First-principles data

[PBEsol+DMFT] NbVO5 in Ama2: calculated band gap = 3.01 eV
[optB88-vdW] CuAu2BiSe4 in I-42m: calculated band gap = 0.00 eV
[AM05] Cd3MnSe4 in R3m (remark: not the ground state): calculated band gap = 0.00 eV
[evGW0@r²SCAN] two-layer pseudowollastonite (CaSiO3), biaxial ε∥ = +2%, (001) plane: calculated band gap = 7.54 eV
[HISS] Hg4MgS4Te in Imm2: calculated band gap = 0.72 eV
[GW (G0W0 from HSE06)] CsRbAgSb in Ama2, +3% biaxial strain in the (001) plane: calculated band gap = 2.03 eV
[SOGGA] Sc4Au3In in R-3m: calculated band gap = 0.00 eV
[DFT-HSE06] KBrCl2 in R-3m, sheared by +4.5% between the [1-100] and [0001] axes: calculated band gap = 3.78 eV